Calculated properties

With RPBE, we obtain for Cd<sub>5</sub>SSe<sub>4</sub> (space group R3m) a mean electron mass of 0.08 electron masses.

With SevenNet-0 (machine-learned potential), we obtain for TiRuO<sub>4</sub> (space group Cmmm) an energy of formation of -2.0 eV per atom.

With r²SCAN, we obtain for tin-site gallium in SnGe<sub>6</sub>Si (space group P3m1) (1-in-4 replacement) a substitution energy of -0.4 eV.

With GGA-PBE, we obtain for the (010) surface of Cu<sub>3</sub>AlIn<sub>2</sub>O<sub>6</sub> (space group C2/m) (4.7 Å slab) (remark: doubtful: it includes the strain energy of another functional's geometry) a surface energy of 1.1 J/m².